the CrHfAsO6(11-20) surface (P-31c) was studied in r2SCAN+U, where its surface energy σ equals 1.52 J/m².
Within r2SCAN+rVV10, the (01-18) surface of BSe (R3m) (remark: may be polar) is found to have a surface energy σ of 0.82 J/m².
the SrZrTeO6(11-22) surface (P312) was studied in r2SCAN, where its surface energy σ equals 0.98 J/m².
Within r2SCAN, the Co2FeSi(331) surface (Fm-3m) is found to have a surface energy σ of 2.60 J/m².
Within r2SCAN, the TaWReBe(311) surface (F-43m) (remark: perhaps lowered by a distortion) is found to have a surface energy σ of 2.08 J/m².
the TlYNi2O7(001) surface (Imma) (spin polarisation off) was studied in r2SCAN+U (remark: may be polar), where its surface energy σ equals 1.70 J/m².
Within PBEsol, the HfTi2Nb3(131) surface (Cmmm) is found to have a surface energy σ of 2.07 J/m².
the Sc2VC2(01-14) surface (P-3m1) was studied in r2SCAN, where its surface energy σ equals 2.16 J/m².
the Hg3Se2S(10-1) surface (C2) was studied in r2SCAN+rVV10, where its surface energy σ equals 0.36 J/m².
Within r2SCAN, the Mg2IrSn(10-10) surface (P63/mmc) is found to have a surface energy σ of 1.22 J/m².
Within r2SCAN+rVV10, the (031) surface of BONH2 (P-1) (remark: perhaps lowered by a distortion) is found to have a surface energy σ of 0.16 J/m².
Within r2SCAN, the BaLa2S2F4(001) surface (I4/mmm) is found to have a surface energy σ of 0.49 J/m².